DFT results

| Crystal | Space group | Theory | Result |
|---|---|---|---|
| In₂Ti | P6/mmm | r²SCAN | current spin polarization (I_maj − I_min)/(I_maj + I_min) -52 %; smallest unscreened plasma frequency for any polarisation direction 3.71 eV; plasma frequency maximized over polarization directions 4.85 eV; resistivity × mean free path (ρλ) 15.9 10⁻¹⁶ Ω m²; best-axis resistivity scaling figure of merit ρ0 × λ 11.6 10⁻¹⁶ Ω m²; ρ0λ along the worst transport axis 19.6 10⁻¹⁶ Ω m² |
| TlTe₂ | P3̄m1 | r²SCAN | current spin polarization (I_maj − I_min)/(I_maj + I_min) 0.00 %; smallest unscreened plasma frequency for any polarisation direction 7.06 eV; plasma frequency maximized over polarization directions 7.56 eV; resistivity × mean free path (ρλ) 9.8 10⁻¹⁶ Ω m²; best-axis resistivity scaling figure of merit ρ0 × λ 9.2 10⁻¹⁶ Ω m²; ρ0λ along the worst transport axis 10.1 10⁻¹⁶ Ω m² |
| Al₄RhRu | P4/mmm | r²SCAN | current spin polarization (I_maj − I_min)/(I_maj + I_min) 0.00 %; smallest unscreened plasma frequency for any polarisation direction 2.40 eV; plasma frequency maximized over polarization directions 2.48 eV; resistivity × mean free path (ρλ) 27.9 10⁻¹⁶ Ω m²; best-axis resistivity scaling figure of merit ρ0 × λ 27.5 10⁻¹⁶ Ω m²; ρ0λ along the worst transport axis 28.9 10⁻¹⁶ Ω m² |
| skutterudite Os₄PrP₁₂ | - | r²SCAN | current spin polarization (I_maj − I_min)/(I_maj + I_min) 0.00 %; smallest unscreened plasma frequency for any polarisation direction 1.69 eV; plasma frequency maximized over polarization directions 1.69 eV; resistivity × mean free path (ρλ) 45.4 10⁻¹⁶ Ω m²; best-axis resistivity scaling figure of merit ρ0 × λ 45.4 10⁻¹⁶ Ω m²; ρ0λ along the worst transport axis 45.4 10⁻¹⁶ Ω m² |
| Nb₃Te₄ | P6₃/m | r2SCAN+rVV10 | current spin polarization (I_maj − I_min)/(I_maj + I_min) 0.00 %; root mean square Fermi velocity 2.20 10⁵ m/s; smallest unscreened plasma frequency for any polarisation direction 0.50 eV; resistivity × mean free path (ρλ) 48.6 10⁻¹⁶ Ω m²; best-axis resistivity scaling figure of merit ρ0 × λ 17.9 10⁻¹⁶ Ω m²; ρ0λ along the worst transport axis 349.7 10⁻¹⁶ Ω m² |
| Nb₃BaS₆ | P6̄2m | r²SCAN | current spin polarization (I_maj − I_min)/(I_maj + I_min) 0.00 %; smallest unscreened plasma frequency for any polarisation direction 0.45 eV; plasma frequency maximized over polarization directions 2.37 eV; resistivity × mean free path (ρλ) 40.4 10⁻¹⁶ Ω m²; best-axis resistivity scaling figure of merit ρ0 × λ 27.5 10⁻¹⁶ Ω m²; ρ0λ along the worst transport axis 586.8 10⁻¹⁶ Ω m² |
| copper monoselenide | F4̄3m | r²SCAN | current spin polarization (I_maj − I_min)/(I_maj + I_min) 0.00 %; smallest unscreened plasma frequency for any polarisation direction 5.82 eV; plasma frequency maximized over polarization directions 5.82 eV; resistivity × mean free path (ρλ) 8.6 10⁻¹⁶ Ω m²; best-axis resistivity scaling figure of merit ρ0 × λ 8.6 10⁻¹⁶ Ω m²; ρ0λ along the worst transport axis 8.6 10⁻¹⁶ Ω m² |
| Au₅Cu₉ | R3̄m | r²SCAN | current spin polarization (I_maj − I_min)/(I_maj + I_min) 0.00 %; smallest unscreened plasma frequency for any polarisation direction 6.37 eV; plasma frequency maximized over polarization directions 6.99 eV; resistivity × mean free path (ρλ) 9.7 10⁻¹⁶ Ω m²; best-axis resistivity scaling figure of merit ρ0 × λ 9.0 10⁻¹⁶ Ω m²; ρ0λ along the worst transport axis 11.3 10⁻¹⁶ Ω m² |
| ZnHgRbF₆ | F4̄3m | r²SCAN | current spin polarization (I_maj − I_min)/(I_maj + I_min) -17 %; smallest unscreened plasma frequency for any polarisation direction 2.76 eV; plasma frequency maximized over polarization directions 2.76 eV; resistivity × mean free path (ρλ) 26.3 10⁻¹⁶ Ω m²; best-axis resistivity scaling figure of merit ρ0 × λ 26.3 10⁻¹⁶ Ω m²; ρ0λ along the worst transport axis 26.3 10⁻¹⁶ Ω m² |
| B19 WIr | Pmma | r²SCAN | current spin polarization (I_maj − I_min)/(I_maj + I_min) 0.00 %; smallest unscreened plasma frequency for any polarisation direction 6.26 eV; plasma frequency maximized over polarization directions 7.01 eV; resistivity × mean free path (ρλ) 7.7 10⁻¹⁶ Ω m²; best-axis resistivity scaling figure of merit ρ0 × λ 6.8 10⁻¹⁶ Ω m²; ρ0λ along the worst transport axis 9.1 10⁻¹⁶ Ω m² |
| SnTlF₆ | R3̄ | r²SCAN | current spin polarization (I_maj − I_min)/(I_maj + I_min) 0.00 %; smallest unscreened plasma frequency for any polarisation direction 0.31 eV; plasma frequency maximized over polarization directions 0.37 eV; resistivity × mean free path (ρλ) 597.1 10⁻¹⁶ Ω m²; best-axis resistivity scaling figure of merit ρ0 × λ 497.4 10⁻¹⁶ Ω m²; ρ0λ along the worst transport axis 663.6 10⁻¹⁶ Ω m² |
| W₃Hf | Immm | r²SCAN | current spin polarization (I_maj − I_min)/(I_maj + I_min) 0.00 %; smallest unscreened plasma frequency for any polarisation direction 4.90 eV; plasma frequency maximized over polarization directions 6.21 eV; resistivity × mean free path (ρλ) 9.6 10⁻¹⁶ Ω m²; best-axis resistivity scaling figure of merit ρ0 × λ 8.3 10⁻¹⁶ Ω m²; ρ0λ along the worst transport axis 12.2 10⁻¹⁶ Ω m² |